DFT results

CaPd2Ag4 (space group I4/mmm), neutral silver self-interstitial, 28 atoms per supercell by optPBE-vdW → DOS near EF (about ±0.4 eV) 0.361 states/eV per atom
TaNbCAs (space group P-6m2), silicon dopant on an arsenic site (next to 6 Nb), 1 of 8 replaced by AM05 → DOS near EF (about ±0.4 eV) 0.329 states/eV per atom
VMn3Te8, 2D sheet by DFT-HSE06 → DOS near EF (about ±0.4 eV) 0.228 states/eV per atom, degree of spin polarisation around EF 45.69 %, maximum spin magnetic moment on a single atom 3.949 Bohr magnetons
Ge5Si4C (space group Cm) by DFT-HSE06 → DOS near EF (about ±0.4 eV) 0.038 states/eV per atom
Zr3O (space group P6_322), rhenium dopant on a zirconium site, 1 of 18 replaced by TM → DOS near EF (about ±0.4 eV) 0.661 states/eV per atom
rock-salt zirconium nitride, ruthenium dopant on a zirconium site, Ru doping level: 12.5% by DFT-HSE06 → DOS near EF (about ±0.4 eV) 0.251 states/eV per atom
Co3NiSi2 (space group Pmn2_1), palladium dopant on a cobalt site (site 2 of 3), 1 of 12 replaced by DFT-r2SCAN → DOS near EF (about ±0.4 eV) 0.478 states/eV per atom, degree of spin polarisation around EF -26.40 %, cell spin magnetic moment 9.165 Bohr magnetons, maximum spin magnetic moment on a single atom 1.152 Bohr magnetons
HfZrCTe (space group P6_3mc), neutral carbon self-interstitial, 32 atoms per supercell by HISS → DOS near EF (about ±0.4 eV) 0.229 states/eV per atom
Y2AgZn3Ga4 (space group P-4m2), cadmium dopant on a zinc site (4-fold site), 1 of 12 replaced by DFT-HSE06 → DOS near EF (about ±0.4 eV) 0.303 states/eV per atom
nine-layer rhombohedral barium ruthenate, selenium dopant on a ruthenium site (site 1 of 2), 1 of 6 replaced by DFT-PBEsol → DOS near EF (about ±0.4 eV) 0.559 states/eV per atom
niobium disulfide (space group P4_2/mnm) by MS1 → DOS near EF (about ±0.4 eV) 0.528 states/eV per atom
ordered Ta0.25Nb0.75S2 (space group Immm) by DFT-PBEsol → DOS near EF (about ±0.4 eV) 0.528 states/eV per atom, highest phonon frequency at q = 0 for the cell used in the calculation 440.9 1/cm
ScNi4Au (space group F-43m), Zn substituting for Ni, 3.12% Zn by DFT-HSE06 → DOS near EF (about ±0.4 eV) 0.502 states/eV per atom
Ti5In6 (space group Immm), neutral Ti vacancy (site 3 of 3), 33-atom cell by HISS → DOS near EF (about ±0.4 eV) 0.473 states/eV per atom
Nb2VCN2 (space group Pm) by DFT-r2SCAN → DOS near EF (about ±0.4 eV) 0.486 states/eV per atom
NpSbSe (space group P4/nmm), I substituting for Se, 1 in 8 by DFT (LDA) → DOS near EF (about ±0.4 eV) 2.229 states/eV per atom, degree of spin polarisation around EF 89.22 %, cell spin magnetic moment 30.98 Bohr magnetons, maximum spin magnetic moment on a single atom 3.615 Bohr magnetons